First-principles data

| Formula | Space group | System | Method | Remark | Result |
|---|---|---|---|---|---|
| hydroxylated monoclinic HfO₂ (-111) facet with 2.3 terminal OH and 2.3 μ-OH groups per nm² | - | adsorbed product of the step O-Hf(NEtMe)3* + O3 → O-Hf(NEtMe)2(NMeCHMe-OOOH)* (earlier: Hf(NEtMe)4 binds at O-H and loses NEtMe as HNEtMe), surface concentration Γ = 0.76 nm⁻² | r2SCAN on r2SCAN+rVV10 geometries | the product may have lower forms | vacuum level (VL) shift due to the adsorbate, referenced to the adsorbate-free surface -0.72 eV |
| hafnium ad-atom on a single freestanding sheet of 2H-phase MoTe₂ | - | - | r2SCAN+rVV10+SOC | the same atoms are lower as another defect; such values missed their lab check | ε(0/+1) − Ev 0.61 eV; Ec − ε(0/+1) 0.43 eV; charge-state transition energy E(+1/0) on the absolute vacuum scale -4.33 eV; ε(−1/0) − Ev 1.23 eV; Ec − ε(−1/0) -0.20 eV; charge-state transition energy E(0/-1) on the absolute vacuum scale -3.71 eV |
| Ir(111) with a quarter monolayer of O adsorbed at fcc hollows in a (2×2) pattern | - | Co atom (bonded to 7 C, and to 2 Ir of the surface) of intact adsorbed CoCp(CO)2, surface concentration Γ = 0.98 nm⁻² | PBEsol ΔSCF on r2SCAN+rVV10 geometries | its lab check passed, but had no case like this; partly dissociated, with a bond stretched by over 18%; its calibration, in a metal, may not carry over; at best metastable, as a reacted form is lower; a bond of the surface opens; less sure for a transition metal in a compound | Co 2p3/2 XPS peak position on a Fermi-referenced binding-energy scale calibrated with one measured line 778.77 eV |
| N₂ (one molecule) on hexagonal bilayer SiO₂ (free-standing, no defects) | - | - | HSE06-D3(BJ) on r2SCAN+rVV10 geometries | r2SCAN+rVV10 missed its lab check on the few such cases measured | physisorption energy E_phys (negative if exothermic) -0.118 eV; energy change from the free gas to the well inside the opening 0.166 eV |
| Hf substituting for one Ti atom at a depth of 4.7 Å in Si-terminated C54 TiSi₂(111) | - | cell edges a₀ < b₀ < c₀ | rev-vdW-DF2 | the clean surface is partly reconstructed | Δz of Hf from the topmost clean-surface atoms (positive outward) -4.67 Å; off-center displacement of Hf 0.02 Å; minimum Hf–Si interatomic distance 2.61 Å; minimum Hf–Ti interatomic distance 3.17 Å; partial charge on Hf from Bader analysis 1.14 e; maximum host-atom displacement 0.09 Å |
| the gas-phase dissociative ionization e⁻ + CFI → CF⁺ + I + 2 e⁻ | - | - | B2GP-PLYP-D3(BJ)//ωB97X-D3(BJ) | this method's mean absolute error is over its lab check's limit | thermochemical threshold Eth(0 K) 11.07 eV |
| β-Si₃N₄(0001) surface terminated with 6.0 NH₂ and 6.0 NH per nm² | - | loss peak (mostly the N-H stretch of NH bonded to two Si) in the infrared difference spectrum (after less before, reacting groups only, field normal to the surface, 20 cm-1 line width) of the step N-HfCl3* + NH3 → N-HfCl2(NH2)* + HCl (earlier: HfCl4 binds at N-H and loses Cl as HCl), 1.5 nm² supercell | r2SCAN+rVV10 | such values missed their lab check in r2SCAN+rVV10; the product may have lower forms | vibrational frequency in the harmonic approximation 3492 1/cm |
| m-phase HfO₂ (P21/c) with a zirconium content of 25% of all cations | - | stress-free, Hf₂₄Zr₈O₆₄ SQS supercell, one configuration | HSE06 on r2SCAN+rVV10 geometries | - | computed band-gap energy (counting any defect levels) 5.51 eV |
| second transition state in the aqueous oxidation of the Si-Ge bond of SiH2F-GeH3 (a cluster model of SiGe) by HO2⁻ | - | 3 further explicit waters, etchant at 1 mol/L, multistep oxidation; at this point: Ge-O forms, Si-Ge breaks and O-O breaks | ωB97M-V/SMD//B3LYP-D4 | - | Si-Ge WBO (bond to leaving group) 0.65; IAO charge on the central Si atom 1.13 e; IAO-derived partial atomic charge on the Ge being displaced 0.10 e |
| gas-phase oxidative-addition pathway from Pt(CH₂CHCH₂)₂ + Si₂H₆ to Pt(CH₂CHCH₂)₂(SiH₃)₂ | - | - | PW6B95-D3(BJ)//ωB97X-D3(BJ) | the same calculation in ωB97M-V missed its lab check on transition metals' reaction enthalpies | ΔH_rxn at 298 K -64.3 kJ/mol |
| the gas-phase protolysis MoCl4 + (CH3)3CNH2 → Mo((CH3)3CNH)Cl3 + HCl | - | - | r2SCAN-D4//ωB97X-D3(BJ) | the same calculation in ωB97M-V missed its lab check on transition metals' reaction enthalpies | ΔH_rxn at 298 K 13.2 kJ/mol |
| gallium arsenide (GaAs) | F-43m | shear plane (111), shear direction [11-2], isotropic tension held at 2 GPa, remaining stresses relaxed, with the hydrostatically expanded crystal as the stress and strain reference | r²SCAN | - | normal strain εn across the shear plane at γ = 1.4% 0.0 %; normal strain εn across the shear plane at γ = 3.5% 0.0 %; normal strain εn across the shear plane at γ = 7% 0.1 %; normal strain εn across the shear plane at γ = 10.5% 0.1 %; normal strain εn across the shear plane at γ = 14% 0.2 %; normal strain εn across the shear plane at γ = 17.5% 0.3 % |
| Co(CO)4 adsorbed on Al/Co-terminated CoAl(110) | - | - | detailed balance with unit sticking on rev-vdW-DF2 | this method missed its lab check on binding energies; some starts fell apart, so it may be short-lived | log₁₀ of the desorption rate coefficient in s⁻¹ at 200 °C -22.2; log₁₀ of the desorption rate coefficient in s⁻¹ at 300 °C -15.1; log₁₀ of the desorption rate coefficient in s⁻¹ at 400 °C -10.2 |
| germanium-doped ZrO₂, antipolar orthorhombic phase (Pbca), dopant concentration 6.25% of cation sites | - | εxx = εyy = +3% referred to the polar phase's (111) plane, this phase's own lowest-energy orientation, one SQS realization, Zr₃₀Ge₂O₆₄ | LDA | not checked against measurements | total energy referenced to the monoclinic film 79.1 meV per formula unit |
| gas-phase dissociation GaMe(OAc) → GaMe + OAc | - | - | r2SCAN-D4//ωB97X-D3(BJ) | not checked against measurements | D_0 3.02 eV |
| reaction iPr-dad* → 2 CH3CH(CH3)NCH* on Si-terminated CoSi2(111) | - | iPr-dad: 1,4-diisopropyl-1,4-diazabutadiene | optB88-vdW//rev-vdW-DF2 | the same calculation in rev-vdW-DF2 missed its lab check | reaction barrier measured from the adsorbed reactant 1.02 eV; saddle-point energy with respect to the gaseous reactant -1.53 eV |
| OH-terminated amorphous Al₂O₃ (7.2 OH nm⁻²) | - | band of the Si-O stretch of O bonded to Al and Si (mixed with the Al-O stretch of O bonded to Al and Si; one mode per cell) at the reacting site after the step O-H* + SiMe3(NMe2) → O-SiMe3* + HNMe2, 1.1 nm² supercell | rev-vdW-DF2 | such values missed their lab check in r2SCAN+rVV10; one small patch, and a learned potential made the glass; the product may have lower forms | vibrational frequency in the harmonic approximation 1061 1/cm |
| process CoO(g) + e⁻ → Co⁺(g) + O(g) + 2e⁻ | - | - | PBE0-D3(BJ)//ωB97X-D3(BJ) | not checked against measurements | thermochemical threshold Eth(0 K) 11.52 eV |
| RuAl intermetallic | Pm-3m | freestanding 2.32 nm thick membrane with (110) surface orientation, made, 11 ML thick | PBEsol on rescaled r2SCAN geometries | this method missed its lab check on elements' work functions | Φ 4.82 eV |
| HfAl₂O₅ in non-crystalline form | - | reaction Al-O + H2O → Al-OH + H-O of one molecule with one Al-O bond, at one 1.96 Å bond picked as typical, with the attacked Al bonded to 6 O, and the leaving O to 4 Al at angles of 92°, 102° and 166° to the bond, in the product | r2SCAN+rVV10 | a learned potential made the glass; other bonds change too; the molecule falls apart with no barrier | internuclear distance r between the attacked aluminum and the leaving oxygen 2.97 Å; distance of the molecule's oxygen atom from the attacked aluminum atom 1.97 Å; distance between the O of the molecule and the transferred H 1.34 Å; distance between the leaving-group oxygen and the transferring hydrogen 1.01 Å |
| gas-phase ion-pair formation e⁻ + Hmmp → CH3OCH2C(CH3)2⁺ + OH⁻ + e⁻ | - | parent molecule: 1-methoxy-2-methyl-2-propanol | r2SCAN-D4//ωB97X-D3(BJ) | not checked against measurements | thermochemical threshold Eth(0 K) 8.83 eV |
| bare NiSi (010) substrate (Pnma axes, b < a, c) | - | Ni atom (in C3NiO3; bonded to 3 C, and to Si and 2 Ni of the surface) of reacted Ni(CO)4 (split into C3NiO3 (on Ni and Si) and CO (on Ni)), surface concentration Γ = 0.89 nm⁻² | RPBE ΔSCF on r2SCAN+rVV10 geometries | not checked against measurements; the thin slab distorts; the surface is metastable, as it has a lower form; other products may be lower; less sure for a transition metal in a compound | Ni 2p3/2 chemical shift from nickel bonded to 4 C in the free Ni(CO)₄ molecule, vacuum-referenced by adding the adsorbate-free surface's work function -2.95 eV |
| HfZrO4 | Pc | C on O's site, polar orthorhombic phase, Hf and Zr in alternate (001) planes, charge -1, spin 1/2, on the O site with 2 Hf and 2 Zr at a mean 2.19 Å, about C1 symmetry, nucleus: O with 2 Zr at 2.02 to 2.16 Å and 1 Hf at 2.15 Å, 2.84 Å from the atom with the most spin | PBEsol on HSE06 geometries | this charge is never the stable one | isotropic ¹⁷O hyperfine constant A_iso -5.51 MHz; A_dip(¹⁷O) (A∥ = A_iso + 2A_dip) -2.99 MHz; nuclear quadrupole coupling constant of ¹⁷O 1.18 MHz; spin-up minus spin-down electron count in the atom's Voronoi cell 0.019 electrons |
| one niobium atom on an unsupported, defect-free monolayer of 1H-MoSe₂ | - | - | RPBE on r2SCAN+rVV10 geometries | the same calculation in r2SCAN+rVV10 missed its lab check; a lower state that displaces an atom of the sheet isn't counted | adsorption energy at the most stable site, relative to the isolated atom (positive = bound) 2.80 eV |
| amorphous InGaZnO4 | - | O atom (bonded to 1 In and 2 Ga; 3.88 Å from the defect) at interstitial H (charge -1; as a hydroxyl; nearest metals In at 2.5 Å, Ga at 2.6 Å, Ga at 2.7 Å, In at 2.8 Å and Ga at 2.9 Å) | r²SCAN | such values missed their lab check; a learned potential made the glass; metals trap two of the electrons, and in HSE06 such forms are almost never as stable as charge +1 | oxygen-17 quadrupolar coupling C_Q 5.96 MHz; asymmetry ηQ of the quadrupole coupling tensor 0.46 |
| β-ZrF₄ (-111) surface | - | reaction Zr(py)2* + 4 F* → Zr vacancy + ZrF4(py)2(g) (py = pyridine) at a top Zr atom (originally bonded to 6 F), surface unit cell of 1.80 nm² | rev-vdW-DF2//r2SCAN+rVV10 | not checked against measurements; a state may be metastable | desorption energy of the etching product 2.13 eV |
| gaseous BMe3(NCMe) | - | name: (acetonitrile)trimethylboron | ωB97M-V//ωB97X-D3(BJ) | - | ΔE_relax (cation, neutral geometry → cation geometry) -1.07 eV |
| tetragonal (P42/nmc) ZrO2 with Ti on 6.25% of the cation sites | - | clamped to the polar phase's (111) plane at +1% biaxial strain, in its own lowest orientation, one quasi-random Zr30Ti2O64 cell | r²SCAN | not checked against measurements | shortest pseudocubic lattice parameter 5.080 Å; intermediate-length cell edge in the pseudocubic setting 5.095 Å; pseudocubic long-axis length 5.255 Å |
| gaseous YHCl2 | - | name: dichlorohydridoyttrium | ωB97M-V//ωB97X-D3(BJ) | - | H 1s character of the vertically ionized orbital 67 %; Y 4d character of the vertically ionized orbital 10 %; Y 5s character of the vertically ionized orbital 9 %; Cl 3p character of the vertically ionized orbital 8 %; proportion of the orbital vacated on vertical ionisation lying outside the occupied shells of the free atoms 5 %; r_rms (ionized orbital, vertical ionization) 1.5 Å |
| cleavage of the Si–N bond in the silicon nitride model cluster Si(OH)₃-N(SiH₃)₂ by aqueous OH⁻ in the presence of N(CH₃)₄⁺ | - | reactants plus 3 explicit H2O, preformed etchant complex conc. 1 M, associative mechanism | ωB97M-V/C-PCM//B3LYP-D4 | this method missed its lab check; ωB97M-V's Si-N barriers are far below those from measured etch rates | largest free energy barrier at 25 °C measured from the reactants or any preceding minimum 75.8 kJ/mol; base-10 logarithm of the per-bond Eyring rate in s⁻¹ at 25 °C and a pre-associated etchant concentration of 1 mol L⁻¹ -0.5 |
| pristine Mo(110) | - | Hf atom (bonded to 10 C and 2 Cl, and to 2 Mo of the surface) of intact adsorbed HfCp2Cl2, surface concentration Γ = 0.89 nm⁻² | r2SCAN ΔSCF on r2SCAN+rVV10 geometries | not checked against measurements; at best metastable, as a reacted form is lower; less sure for a transition metal in a compound | core-level Hf 4f7/2 binding-energy shift (relative to Hf bonded to 2 Cl and 10 C in gaseous HfCp2Cl2, after adding the adsorbate-free surface's work function) -1.21 eV; initial-state part of the Hf 4f7/2 shift (relative to Hf bonded to 2 Cl and 10 C in gaseous HfCp2Cl2, after adding the adsorbate-free surface's work function) 1.36 eV; final-state (screening) part of the Hf 4f7/2 shift (relative to Hf bonded to 2 Cl and 10 C in gaseous HfCp2Cl2, after adding the adsorbate-free surface's work function) -2.57 eV |
| wurtzite AlN | - | interstitial Mg diffusion, path: the lowest for long-range travel within one plane, charge +2 | r²SCAN | not checked against measurements | E_mig 1.86 eV |